Crystal  Symmetry  Theory  Result
Al5C3N  P63/mmc, No. 194  the study of doping limits (r2SCAN, against HSE06's band edges)  EF − EV at the p-type doping limit 1.60 eV
In2CdGeN4  Pmn21, No. 31  the study of doping limits (r2SCAN, against HSE06's band edges)  EF − EV at the p-type doping limit 2.20 eV; E_CBM − E_pin for n-type doping -1.68 eV; lower of the n-type and p-type doping limits -1.68 eV
V2ThBaO8  I-4m2, No. 119  the study of doping limits (r2SCAN, against HSE06's band edges)  EF − EV at the p-type doping limit 3.29 eV
SrLaInO4  Pmc21  the study of doping limits (r2SCAN, against HSE06's band edges)  EF − EV at the p-type doping limit 1.53 eV; E_CBM − E_pin for n-type doping 1.06 eV
GaAl2As3  Cc  the study of doping limits (r2SCAN, against HSE06's band edges)  EF − EV at the p-type doping limit -0.44 eV; E_CBM − E_pin for n-type doping -0.14 eV; lower of the n-type and p-type doping limits -0.44 eV
InZnAgSe3  C2221, No. 20  the study of doping limits (r2SCAN+rVV10, against HSE06's band edges)  EF − EV at the p-type doping limit 0.42 eV; E_CBM − E_pin for n-type doping 0.12 eV; larger of the n-type and p-type doping limits 0.42 eV
GeP (germanium phosphide)  P63/mmc, No. 194  the study of doping limits (r2SCAN+rVV10, against HSE06's band edges)  EF − EV at the p-type doping limit -0.74 eV; E_CBM − E_pin for n-type doping -0.47 eV
pseudowollastonite-type strontium germanate  -  the study of doping limits (r2SCAN, against HSE06's band edges)  EF − EV at the p-type doping limit 1.25 eV; E_CBM − E_pin for n-type doping 0.57 eV
ordered Mg0.2Hg0.8Te  I-4, No. 82  the study of doping limits (r2SCAN+rVV10, against HSE06's band edges)  EF − EV at the p-type doping limit -0.07 eV; E_CBM − E_pin for n-type doping -0.28 eV
AgGeSiP3  Cc, No. 9  the study of doping limits (r2SCAN, against HSE06's band edges)  EF − EV at the p-type doping limit -0.26 eV; E_CBM − E_pin for n-type doping -0.43 eV; larger of the n-type and p-type doping limits -0.26 eV
HfBaN2  P4/nmm, No. 129  the study of doping limits (r2SCAN, against HSE06's band edges)  EF − EV at the p-type doping limit 0.33 eV; E_CBM − E_pin for n-type doping -0.84 eV
SnAg2Cs2Te4  C222, No. 21  the study of doping limits (r2SCAN+rVV10, against HSE06's band edges)  EF − EV at the p-type doping limit 0.43 eV
CaTeO4  Pbcn  the study of doping limits (r2SCAN, against HSE06's band edges)  EF − EV at the p-type doping limit 1.60 eV
Al2SeO6  Pnnm, No. 58  the study of doping limits (r2SCAN, against HSE06's band edges)  EF − EV at the p-type doping limit 0.78 eV
ordered Ba0.2Sr0.8O  I4/m, No. 87  the study of doping limits (r2SCAN, against HSE06's band edges)  EF − EV at the p-type doping limit 0.09 eV; E_CBM − E_pin for n-type doping -0.13 eV
Ba2InTaO6  Fm-3m  the study of doping limits (r2SCAN, against HSE06's band edges)  EF − EV at the p-type doping limit 1.15 eV; E_CBM − E_pin for n-type doping 1.80 eV
ThIn2Se3  P21/m, No. 11  the study of doping limits (r2SCAN+rVV10, against HSE06's band edges)  EF − EV at the p-type doping limit 0.05 eV
Cu2SnSe2S  Cc  the study of doping limits (r2SCAN, against HSE06's band edges)  EF − EV at the p-type doping limit -0.44 eV
Na2BaTa2O7  I4/mmm  the study of doping limits (r2SCAN, against HSE06's band edges)  EF − EV at the p-type doping limit 1.89 eV
GaBiTeO6  P-31c, No. 163  the study of doping limits (r2SCAN+rVV10, against HSE06's band edges)  EF − EV at the p-type doping limit 0.60 eV
In5P3Te3  P2221  the study of doping limits (r2SCAN+rVV10, against HSE06's band edges)  EF − EV at the p-type doping limit -0.11 eV; E_CBM − E_pin for n-type doping -0.25 eV
KAs4O6N3  P6/mmm, No. 191  the study of doping limits (r2SCAN+rVV10, against HSE06's band edges)  EF − EV at the p-type doping limit 2.55 eV
zincblende gallium arsenide  F-43m, No. 216  the study of doping limits (r2SCAN, against HSE06's band edges)  EF − EV at the p-type doping limit -0.92 eV; E_CBM − E_pin for n-type doping -0.34 eV; lower of the n-type and p-type doping limits -0.92 eV
Ga3SiCN3  Pm  the study of doping limits (r2SCAN, against HSE06's band edges)  EF − EV at the p-type doping limit 1.51 eV; E_CBM − E_pin for n-type doping 1.61 eV